DFT results

TbPd₂CuIn₂ (P3̄m1, No. 164) by DFT (PBE) (remark: 4f moments left out) -> magnetic moment per atom 0.00 μ_B/atom
SrTi2O4 (Cmcm) by r²SCAN+U -> magnetic moment per atom 0.00 μ_B/atom
HgHf(BO₃)₂ (R3̄, No. 148) by r²SCANh -> magnetic moment per atom 0.00 μ_B/atom
U5IrSb3 (P63/mcm) by DFT (PBE) -> magnetic moment per atom 1.53 μ_B/atom
Rb₂Mg₃SiAs₄ (C222, No. 21) by r2SCAN meta-GGA -> magnetic moment per atom 0.00 μ_B/atom
LiBF₄ (Cmcm, No. 63) by PBE0 -> magnetic moment per atom 0.00 μ_B/atom
Ag₂ScVS₄ (C2/m, No. 12) by r2SCAN meta-GGA -> magnetic moment per atom 0.00 μ_B/atom
Sr₇V₂O₆(PO₄)₂P₂ (P3̄m1, No. 164) by r²SCAN+U -> magnetic moment per atom 0.00 μ_B/atom